compound; symmetry; system; theory; remark; result
substitutional Ni atom in the top layer of Pd(100); -; -; r2SCAN+rVV10 on rescaled rev-vdW-DF2 geometries; "the same calculation in rev-vdW-DF2 missed its lab check on pure metals; magnetic, but relaxed without spin"; substitution energy (Ni taken from ferromagnetic solid Ni, Pd returned to solid Pd) 0.49 eV
Hf4CuP; P4/mcc; r2SCAN structure; HSE06; -; mean Fermi velocity 4.15 ×10⁵ m/s
gas-phase dissociative ionization e⁻ + TeMe(NCO) → Te(NCO)⁺ + CH3 + 2 e⁻; -; -; PBE0-D3(BJ)//ωB97X-D3(BJ); not checked against measurements; thermochemical threshold energy at 0 K 10.90 eV
alpha-quartz SiO2(0001) bearing 9.7 geminal silanol groups per square nanometer; -; "surface O atom (bonded to Si, and to Si of the adsorbate; accepting an H bond from O; 0.1 Å above the adsorbate-free surface's top heavy atom) beside the adsorbed product of the step O-H* + SiMe3(NMe2) → O-SiMe3* + HNMe2, coverage 0.70 × 10¹⁴ cm⁻²"; r2SCAN+rVV10; the product may have lower forms; "bond length O-Si 1.62 Å; bond length O-Si (to the adsorbate) 1.68 Å; hydrogen-bond length from H to its acceptor (accepted from O) 1.80 Å"